Computed values

InGa2Al2Sb5(010) in Cm, 6.6 Å thick layer
functional: GGA-PBEsol
work function: 4.78 eV

Cr4Ru, (100)-oriented film, around 10 Å thick, {210} surface in the parent cubic setting, substitutional W on the outermost Cr sites
functional: LDA
work function: 4.60 eV

Hf4C2AsS(11-20) in P-6m2, 5.0 Å thick layer
functional: r²SCAN
work function: 3.65 eV

Ag4Sn(101) in I4/m, 3.5 Å thick layer
functional: HSE
remark: doubtful
work function: 4.29 eV

SrMg2PtGa, (100)-oriented film, ~9 Å thick, outermost Ga replaced by Al
functional: r²SCAN
work function: 3.39 eV

Ti2Sn(001) in I4/mmm, 9.0 Å thick layer
functional: HSE
work function: 3.70 eV

MoRu6(100) in C2/m, 8.4 Å thick layer
functional: GGA-PBEsol
work function: 4.53 eV

CrB-type TiB(100), 8.1 Å thick layer
functional: rMS-RPBEl
work function: 3.64 eV

Fe5Ga(100) in Cmmm, 7.8 Å thick layer
functional: r²SCAN
work function: 4.73 eV

ZrMoSi(010) in Pnma, 5.2 Å thick layer
functional: vdW-DF-C09
work function: 3.60 eV

HfZr2TiN4 in P-6m2, (11-20) surface, 4.6 Å film
functional: HSE
work function: 3.64 eV

SrSnS2 in Pmn21, (100) surface, 6.2 Å film
functional: HSE
work function: 3.30 eV